DFT-LDA gives Co4Al3Si (space group P4/mmm, no. 123) (at 5 GPa) a magnetization M of 0.03 Bohr magnetons per atom.

PET-OMat-S (machine-learned potential) predicts that Mo2P3 (space group C2/m, no. 12) has an incompressibility of 78 GPa.

DFT (PBEsol) gives CoNiGe2Si2 (space group R3m, no. 160) (at 2.5 GPa) a DOS near EF (about ±0.2 eV) of 0.210 states/eV per atom.

DFT (PBEsol) predicts that K2Ti4O9 (space group C2/m, no. 12) (at 16 GPa) (remark: doubtful) has a conduction-band effective mass of 2.31 mₑ.

DFT (PBEsol) gives Mn5Fe (space group Cm) (+0.8% biaxial strain in the (100) plane) a DOS near EF (about ±0.2 eV) of 1.222 states/eV per atom, an energy relative to the unstrained structure of 2.331 meV atom⁻¹ and a mean biaxial stress (tension positive) of 4.369 GPa.

mBJ predicts that ilmenite-type ZnSnO3 (remark: doubtful) has an orientationally averaged effective hole mass (harmonic average) of 2.865 mₑ.

r2SCAN meta-GGA predicts that Ag2GeO3 (space group Imm2, no. 44) has a calculated minimum direct band gap of 0.440 eV.

DFT-LDA predicts that Hf4AlC2Se (space group P-6m2, no. 187) has a DOS near EF (about ±0.2 eV) of 0.199 states/eV per atom.

HSE06+BSE gives PbH3Br (space group Cmc21) a n(589 nm) with excitonic effects of 2.194.

HSE06+D3 predicts that C8H8OSe2 (space group P-1, no. 2) (at 1 GPa) has an atomic volume of 10.3 Å³/atom.

rVV10 gives UO2Cl2 (space group R-3m, no. 166) an orientationally averaged effective hole mass (harmonic average) of 2.426 mₑ, a Hill shear modulus of 15.35 GPa, a modulus of elasticity (Hill average) of 39.68 GPa, a C11 of 96.40 GPa and a C12 of 42.10 GPa.

TPSS predicts that HfTaNbN3 (space group P3m1) has a DOS near EF (about ±0.2 eV) of 0.418 states/eV per atom.

DD-r2SCANH predicts that BeMnO2 (space group I-42d, no. 122) (remark: not the ground state) has a magnetization M of 1.25 Bohr magnetons per atom.

r2SCAN meta-GGA gives TiNbMoCo (space group Imm2, no. 44) a polycrystalline transverse sound velocity of 2.784 km s⁻¹ and a Debye temperature from elastic constants of 378.2 K.

MACE-MPA-0 (machine-learned potential) gives NaLaZr2O6 (space group P4/mmm) a Hill shear modulus of 69.29 GPa, a modulus of elasticity (Hill average) of 182.5 GPa, a C11 of 295.8 GPa, a C12 of 82.21 GPa, a C13 of 105.7 GPa and a C33 of 322.4 GPa.

EV93 gives CaTiGe2O7 (space group C2, no. 5) (remark: doubtful) a conduction-band effective mass of 3.20 mₑ.

DFT (PBEsol) predicts that NaTi2PbO6 (space group C2/c, no. 15) has an atomic volume of 15.0 Å³/atom.

DFT (PBEsol) gives W2N (space group P-31m, no. 162) a C33 of 465.2 GPa, a C44 of 194.5 GPa, a Poisson's ratio (Voigt–Reuss–Hill average) of 0.328, a polycrystalline longitudinal sound velocity of 5.591 km s⁻¹, a polycrystalline transverse sound velocity of 2.831 km s⁻¹ and a Debye temperature from elastic constants of 411.6 K.

HSE06+D3(BJ) predicts that HfVBr6 (space group P-31m, no. 162) (spins 120° spiral) has a calculated band gap of 2.33 eV.

DFT (PBEsol) predicts that HfFe4Al8 (space group I4/mmm, no. 139) (at 10 GPa) has a unit-cell parameter a of 8.324 Å, a c-axis lattice parameter of 4.825 Å, a D_calc of 6.136 g/cc, an average nearest-neighbor distance ⟨dNN⟩ of 2.479 Å, a minimum distance from Al to its nearest neighbors of 2.422 Å and a distance from aluminum to the furthest atom in its first coordination sphere of 3.068 Å.

optB88-vdW gives 1T-HfSe2 (space group P-3m1, no. 164) a conduction-band effective mass of 0.48 mₑ.

rMS-RPBEl predicts that TiNb3S8 (space group P-3m1, no. 164) (remark: doubtful: it includes the strain energy of another functional's geometry) has a formation enthalpy of -0.97 eV atom⁻¹.

r2SCAN+rVV10 gives B2 FeSi (remark: doubtful: the k-mesh, or the interpolation on it, may be too coarse) a DOS near EF (about ±0.2 eV) of 0.280 states/eV per atom and a mean Fermi velocity ⟨vF⟩ of 1.504 10⁵ m/s.

MS1 gives ScPtAuCu (space group Pmmm, no. 47) a DOS near EF (about ±0.2 eV) of 0.499 states/eV per atom and a mean Fermi velocity ⟨vF⟩ of 4.861 10⁵ m/s.